Simulation summary

Within r2SCAN meta-GGA, a (11-20)-oriented surface of SrCuP in P6₃/mmc (film thickness 4.1 Å) (remark: doubtful: it includes the strain energy of another functional's geometry) is found to have a surface energy of 0.93 J/m².

Within PBE+D3(BJ), CdHg2Zn5S8 in Pm is found to have an energy of formation of -0.79 eV per atom.

Ga_Co in Fe₇Co in Im-3m (1 of 4 replaced) was studied in MACE-MPA-0 (machine-learned potential), where its substitution energy equals -0.36 eV.

Within SCAN, CoRuNi₃Si₁₀ in Imm2 is found to have a density of states within about 0.4 eV of the Fermi level of 0.210 states/eV per atom.

The (001) surface of LiAlO2 in P41212 (7.8 Å film) was studied in GLLB-SC, where its calculated smallest direct gap equals 7.893 eV.

As_Si (site 1 of 2) in Ge₂Si in P3m1 (biaxial ε∥ = +4.5% in (0001) ({111} in cubic indices), 1/8 substitution) was studied in SevenNet-l3i5 (machine-learned potential), where its substitution energy equals 0.03 eV.

CdZn3S4 in P-43m was studied in DFT (PBEsol), where its lattice constant a equals 5.476 Å.

A (100)-oriented surface of SnSiO₄ in I-4 (film thickness 7.9 Å) was studied in DFT (PBEsol), where its surface energy equals 0.39 J/m².